Compound & Space group & System & Functional & Result & experiment \\
\hline
CuHf & No. 129 & using the HfPd cell parameters & r2SCAN & avg. NN distance r$_{NN}$ 2.764 Å; Cu-site bond length averaged over the 14 nearest neighbours 3.011 Å & - \\
Si$_{5}$GeSn$_{4}$ & No. 160 & - & PBEsol & bulk modulus B 64 GPa & - \\
InCu$_{2}$BS$_{4}$ & No. 82 & - & DD-r2SCANH & calculated bandgap energy 2.51 eV & - \\
Sn$_{3}$S$_{2}$Se$_{4}$ & No. 164 & - & r2SCAN & calculated E$_{g}$^dir 1.356 eV & - \\
K$_{3}$FrBr$_{4}$ & No. 65 & - & HISS+SOC & bulk modulus B 14 GPa & - \\
Mn$_{2}$P & No. 140 & shear strain of +3.6% between the [001] and [110] directions & r2SCAN & near-Fermi-level density of states (DOS, window half-width ≈ 0.2 eV) 1.060 states/eV per atom; energy difference ΔE with respect to the unstrained lattice 4.715 meV/atom; shear stress 3.929 GPa & - \\
NbY$_{6}$S$_{12}$ & No. 148 & - & HSE06 & near-Fermi-level density of states (DOS, window half-width ≈ 0.4 eV) 0.423 states/eV per atom & - \\
InAl4Sb5 & I-4 & - & PET-OMAD-S (machine-learned potential) & shear modulus (VRH average) 26.89 GPa; E$_{VRH}$ 68.22 GPa; second-order elastic constant C$_{11}$ 79.54 GPa; second-order elastic constant C$_{12}$ 31.53 GPa; second-order elastic constant C$_{13}$ 36.81 GPa; second-order elastic constant C$_{33}$ 72.50 GPa & - \\
CdMgO$_{2}$ & No. 166 & +2.4% (0001) biaxial strain & r2SCAN & softest optical mode frequency at q = 0 (negative if unstable) 158.9 cm⁻¹; lattice thermal conductivity at 300 K, averaged over x, y and z 6.550 W/m·K; phonon thermal conductivity perpendicular to the c-axis at 300 K 6.506 W/m·K; lattice thermal conductivity in the c direction at 300 K 6.637 W/m·K; mean phonon thermal conductivity κ$_{ph}$ at 300 K, excluding phonon-isotope scattering 6.671 W/m·K & - \\
CuSrAsF & No. 129 & - & vdW-DF2 & softest optical mode frequency at q = 0 (negative if unstable) 50.42 cm⁻¹ & - \\
NbRhCo4 & F-43m & - & PBEsol & cell volume per atom 12.0 Å³/atom & - \\
Fe$_{6}$Mo$_{2}$CrSi$_{3}$ & No. 71 & - & OFR2 & calculated bandgap energy 0.00 eV & - \\
Mo$_{2}$ZrSe$_{8}$ & No. 164 & - & rVV10 & softest optical mode frequency at q = 0 (negative if unstable) -31.38 cm⁻¹ & - \\
beta-Ga$_{2}$O$_{3}$ & No. 12 & +1% (001) biaxial strain & PBEsol & static dielectric constant 12.0 & unstrained Ga2O3 (C2/m): static permittivity = 10 (approximate) \\
AuScO$_{2}$ & No. 166 & +2% (0001) biaxial strain & AM05 & cell volume per atom 14.1 Å³/atom & - \\
Sn$_{2}$Sc$_{6}$O & No. 225 & - & LAK & near-Fermi-level density of states (DOS, window half-width ≈ 0.2 eV) 1.279 states/eV per atom & - \\